Computed values

| Compound | System | Theory | Remark | Result |
|---|---|---|---|---|
| the reaction NbH* → Nb* + H* on Si-terminated NbSi2(10-12) | - | harmonic transition-state theory on rev-vdW-DF2 | this method missed its lab check on barriers; the surface itself rearranges | log10 of the forward rate coefficient in s⁻¹ at 200 °C 8.5; log10 of the forward rate coefficient in s⁻¹ at 300 °C 9.3; log10 of the forward rate coefficient in s⁻¹ at 400 °C 9.9; base-10 logarithm of the per-site reverse rate constant in s⁻¹ at 300 °C and unit coverages 8.9 |
| non-crystalline Ga-Zn oxide of metal composition Ga:Zn = 2:1 | O atom (neighbours Ga at 1.87 Å (which has 4 O), Ga at 1.91 Å (4 O), Zn at 2.03 Å (4 O), Zn at 2.24 Å (4 O); 2.66 Å from the defect) at an O vacancy holding one H (charge +1; as H on metal; the missing O was bonded to 2 Ga and 2 Zn; nearest metals Ga at 1.8 Å, Zn at 2.1 Å, Ga at 2.4 Å, Zn at 2.6 Å and Ga at 3.4 Å) | LAK on r2SCAN geometries | such values missed their lab check; a learned potential made the glass | oxygen-17 quadrupolar coupling C_Q -2.81 MHz; ηQ 0.78 |
| electron-impact dissociative attachment of VO2F gas forming VO2 and F⁻ | - | r2SCAN-D4//ωB97X-D3(BJ) | not checked against measurements | 0 K thermochemical limit for the reaction 2.58 eV |
| CHCHCHCCCHO* → CCHCHCCCHO* + H* on Ir(211) | - | harmonic transition-state theory on rev-vdW-DF2 | this method missed its lab check on barriers | log10 of the forward rate coefficient in s⁻¹ at 200 °C 8.4; log10 of the forward rate coefficient in s⁻¹ at 300 °C 9.3; log10 of the forward rate coefficient in s⁻¹ at 400 °C 9.9; base-10 logarithm of the per-site reverse rate constant in s⁻¹ at 300 °C and unit coverages 5.1 |
| aqueous etch step in which water breaks the Ge-H bond of SiGe (modeled as the cluster GeH(SiH3)(OH)-H) | adduct-free direct route in pure H₂O, 3 explicit waters in addition to the reactants | ωB97M-V/SMD//B3LYP-D4 | this method missed its lab check | electronic energy of the reactant complex relative to the isolated reactants -28.3 kJ mol⁻¹; electronic energy of the transition state relative to the separated reactants (Ge-O forms, Ge-H breaks and 3 H transfers) 127.4 kJ/mol; E_elec(PC) rel. to isolated reactants -22.1 kJ mol⁻¹ |
| a-InGaZnO4 obtained at a quenching rate of 3 K ps⁻¹ | Ga atom (neighbours O at 1.85, 1.91, 2.00, 2.01 and 2.06 Å; nearest metal In at 3.03 Å; 2.21 Å from the defect) at interstitial H (charge 0; as H on metal; nearest metals Zn at 1.8 Å, Ga at 2.2 Å, Zn at 2.4 Å, Zn at 2.6 Å and Ga at 2.7 Å) | r2SCAN | a learned potential made the glass; this method's Ga and In couplings were 30 to 70% too small in two measured radicals; the isotropic part lacks core polarization; this form is never the stable one in HSE06 | A_iso(⁶⁹Ga) -86.7 MHz; gallium-69 principal hyperfine value of least magnitude -84.2 MHz; principal value of A(⁶⁹Ga) with the second-largest magnitude -86.0 MHz; ⁶⁹Ga hyperfine principal value (largest in magnitude) -89.9 MHz |
| loss of CO from Mo(CO)2(PH3) to give Mo(CO)(PH3) in the gas phase | - | ωB97M-V//ωB97X-D3(BJ) | not checked against measurements; a ground state's spin is unsure | D_0 2.34 eV |
| Σ43 (556)[1-10] symmetric tilt grain boundary in bcc Nb | - | r2SCAN | this method missed its lab check; a lower structure may exist | grain boundary energy 1.303 J/m^2; areal excess volume 0.11 Å |